PBEsol gives neutral Va$_{\mathrm{Cu}}$ (site 2 of 2) in AlInCu$_2$O$_4$ (space group P2/m) (32-site supercell, all Δμ = 0 relative to the elemental phases) a formation energy of 1.41 eV.
r²SCANh predicts that Cd6SeS5 (space group Cm) (remark: doubtful: it includes the strain energy of another functional's geometry) has an energy of mixing from CdSe and CdS in the F-43m structure of 2.413 meV/atom.
PBE gives a neutral As vacancy in rock-salt LaAs (space group Fm-3m) (54-atom cell) a density of states within about 0.4 eV of the Fermi level of 0.213 states/eV per atom.
r2SCAN predicts that a two-dimensional (2D) nanosheet of NbSSe (space group P6$_3$mc) (4-layer slab) (remark: doubtful) has a work function of 5.78 eV.
r2SCAN gives O$_{\mathrm{F}}$ in H$_4$PF (space group P6$_3$mc) (site fraction 1/6) a net spin moment of the cell of 1 μB and a largest spin moment on one atom of 0.093 μB.
LAK predicts that Ta$_{\mathrm{Os}}$ in OsPtLi$_2$O$_6$ (space group R$\bar{3}$) (site fraction 1/4) (remark: doubtful: it includes the strain energy of another functional's geometry) has a substitution energy of -6.81 eV.
r2SCAN predicts that B31 nickel monosilicide has a density of states within about 0.4 eV of the Fermi level of 0.260 states/eV per atom.
PBE gives the (010) surface of orthorhombic PtSi (space group Pnma) (7.3 Å film) a surface energy of 1.41 J/m².
WC gives a (100) film of Te (about 11 Å thick, with S for the outermost Te) (remark: doubtful) a work function of 5.66 eV.
LDA gives the (11-20) surface of Al2NP (space group P3m1) (3.5 Å film) an electron affinity of 3.22 eV.
r2SCAN gives the (100) surface of CoPdNiSi6 (space group Imm2) (5.7 Å film) (remark: doubtful) a density of states within about 0.2 eV of the Fermi level of 0.494 states/eV per atom.
PBEsol predicts that Cu substituting for Au (next to 6 In and 3 La) in LaAuIn (space group P-62m) (1 in 9) has a lattice constant a of 7.711 Å, a lattice constant c of 4.246 Å, a mean distance from the doped site to its 9 nearest neighbours of 2.917 Å and a change in volume per atom of -0.751 %.
PBEsol predicts that Sn substituting for In (3-fold site) in In2NAs (space group R3m) (12.5% Sn) has a density of states within about 0.4 eV of the Fermi level of 0.231 states/eV per atom.
PBE+D3(BJ) predicts that HgZnSSe (space group P3m1) has a volume of 24.9 Å³ per atom.
RPBE gives In$_{\mathrm{Cd}}$ in HgCdSeTe (space group R3m) (site fraction 1/7) (remark: doubtful: it includes the strain energy of another functional's geometry) a substitution energy of 0.27 eV.
PBEsol predicts that the (110) surface of vacancy-ordered double perovskite Cs2PtBr6 (space group Fm-3m) (3.8 Å film) has an electron affinity of 4.42 eV.